Q: What does HSE06-D3(BJ)//r²SCAN+rVV10 give for the reaction MoOF4 → MoOF3* + F* at a full inhibitor layer of (dimethylamino)trimethylsilane (bound by SiMe3(NMe2) + H* → SiC3H9* + C2H7N; 2.8 per nm²), less one molecule per cell, on amorphous SiO2 with 4.1 OH per 100 Å² of surface (1.45 nm² cell) (remark: not checked against measurements; an unconfirmed saddle; one patch of a glass that a learned potential made; the slab has a lower form)?
A: The apparent activation energy relative to the separated reactants is 0.12 eV, the reaction barrier from the adsorbed state is 0.91 eV and the ΔETS, inhibited minus uninhibited surface, each at its best site is 0.28 eV.